Simulation summary

ScBi2AlO6 (R-3), Sn-for-Bi substitution (Sn_Bi), 1 out of 8 by GGA-PBEsol → net spin moment of the cell 0.997 μB, largest spin moment on one atom 0.315 μB
GaAlB4N6 (Cm), Pb substituting for Al, 1 in 6 by r²SCAN+rVV10 → net spin moment of the cell 1 μB, largest spin moment on one atom 0.217 μB
Al7P2As5 (R3m), neutral Al vacancy (site 4 of 7), 56-atom cell by GGA-PBE (remark: doubtful: the moment doesn't fit the electron count, so bands are partly filled on this k-mesh) → net spin moment of the cell 1.222 μB, largest spin moment on one atom 0.260 μB
germanium dioxide (Cmmm), B-for-Ge substitution (B_Ge) (site 2 of 2), 25% B doping, +0.75% biaxial strain in the (110) plane by GGA-PBE (remark: doubtful: the moment doesn't fit the electron count, so bands are partly filled on this k-mesh) → net spin moment of the cell 0.879 μB, largest spin moment on one atom 0.299 μB